{"compound": "an isolated pair of neutral Zr and I atoms", "system": "lowest electronic state found, positive if the I end is positive", "method": "scalar-relativistic r2SCAN", "permanent dipole moment (PDM) at R = 0.8 Å [D]": 0.73, "permanent dipole moment (PDM) at R = 0.9 Å [D]": 1.26, "permanent dipole moment (PDM) at R = 1 Å [D]": 1.62, "permanent dipole moment (PDM) at R = 1.1 Å [D]": 1.50, "permanent dipole moment (PDM) at R = 1.2 Å [D]": 0.91, "permanent dipole moment (PDM) at R = 1.3 Å [D]": 1.23}
{"compound": "an isolated pair of neutral K and Se atoms", "system": "lowest electronic state found, positive if the Se end is positive", "method": "scalar-relativistic r2SCAN", "permanent dipole moment (PDM) at R = 0.2 Å [D]": -0.54, "permanent dipole moment (PDM) at R = 0.25 Å [D]": -1.26, "permanent dipole moment (PDM) at R = 0.3 Å [D]": -2.79, "permanent dipole moment (PDM) at R = 0.35 Å [D]": -3.45, "permanent dipole moment (PDM) at R = 0.4 Å [D]": -3.99, "permanent dipole moment (PDM) at R = 0.45 Å [D]": -1.18}
{"compound": "gaseous Hf(NMe2)2(OH)2", "system": "name: bis(dimethylamido)dihydroxohafnium", "method": "ωB97M-V without VV10//ωB97X-D3(BJ)", "dipole moment μ [D]": 0.24}
{"compound": "gaseous TiHF", "system": "name: fluorohydridotitanium", "method": "ωB97M-V without VV10//ωB97X-D3(BJ)", "dipole moment μ [D]": 3.01}
{"compound": "gaseous Pt(C9H5F5NO)2 (C9H5F5NO has SMILES [O-]C(=Cc1ccccn1)C(F)(F)C(F)(F)F)", "system": "from the crystal with space group P21/c, 2 formula units per primitive cell, hypothetical packing copied from the Pd analogue", "method": "rev-vdW-DF2", "μ [D]": 1.26, "average Pt–O bond length [Å]": 1.996, "average Pt–N bond length [Å]": 2.043}
{"compound": "gaseous LaCl2(NCO)", "method": "PBE0-D3(BJ)", "molecular dipole moment [D]": 2.99, "HOMO energy level [eV]": -8.49, "theoretical H-L gap [eV]": 5.98, "E_ZPE [kJ mol⁻¹]": 37.8, "molar entropy under standard conditions of pressure, 298 K [J/(mol K)]": 403, "wavenumber of the strongest IR-active mode in the harmonic approximation [1/cm]": 2313}
{"compound": "isolated neutral Pd–Hf diatomic system", "system": "lowest electronic state found, positive if the Hf end is positive", "method": "scalar-relativistic r2SCAN", "permanent dipole moment (PDM) at R = 1.4 Å [D]": 1.12, "permanent dipole moment (PDM) at R = 1.5 Å [D]": 1.22, "permanent dipole moment (PDM) at R = 1.6 Å [D]": 1.38, "permanent dipole moment (PDM) at R = 1.8 Å [D]": 1.86, "permanent dipole moment (PDM) at R = 2 Å [D]": 2.27, "permanent dipole moment (PDM) at R = 2.2 Å [D]": 2.45}
{"compound": "gaseous Bi(NMe2)", "method": "PBE0-D3(BJ)", "remark": "a ground state's spin is unsure", "molecular dipole moment [D]": 0.36, "HOMO energy level [eV]": -4.98, "theoretical H-L gap [eV]": 2.52, "E_ZPE [kJ mol⁻¹]": 211.6, "molar entropy under standard conditions of pressure, 298 K [J/(mol K)]": 347, "wavenumber of the strongest IR-active mode in the harmonic approximation [1/cm]": 2959}